Simulation summary

crystal & symmetry & case & method & result \\
\hline
Fe3Co4Sn & P4/mmm & - & PET-OMat-S (machine-learned potential) & formation energy per atom -0.02 eV per atom \\
Au5Zn4Ge & P4/mmm & - & rev-vdW-DF2 & density of states N(E) averaged over approximately E$_{F}$ ± 0.2 eV 0.234 states/eV per atom \\
YTeSe2O & P4/nmm & - & GGA-PBEsol & atomic volume 21.6 A^3/atom \\
Mg3P2O8 & Cmce & -1% biaxial strain in the (001) plane & r²SCAN & E$_{strained}$ − E$_{unstrained}$ 1.946 meV/atom; half-trace of the in-plane stress tensor (compression negative) -2.797 GPa \\